Calculated properties

formula	system	theory	remark	oxygen K-edge XAS onset (0.25 Mb cross-section threshold) [eV]	spectral centroid Ec of the oxygen K-edge absorption in the range 528 to 548 eV [eV]	1st peak energy in O K-XANES (of 3 peaks) [eV]	E_peak (O K-edge XAS, 2nd of 3 peaks) [eV]	O K-edge XANES peak position (peak 3 of 3) [eV]
InGaZnO4 (amorphous, low density, 5.53 g/cm³)	O atom (of a hydroxyl; neighbours Ga at 2.12 Å (which has 5 O), In at 2.23 Å (6 O), In at 2.27 Å (5 O); H at 0.964 Å; 0.96 Å from the defect) at interstitial H (charge +1; as a hydroxyl; nearest metals In at 2.6 Å, Ga at 2.6 Å, In at 3.0 Å, Ga at 3.0 Å and Zn at 3.5 Å), 1 eV line broadening, absolute energy scale set by the measured peak of ZnO	LAK with a full core hole on r2SCAN geometries	such values missed their lab check; a learned potential made the glass; includes a lasting rearrangement of the glass	532.98	539.38	534.8	541.1	544.7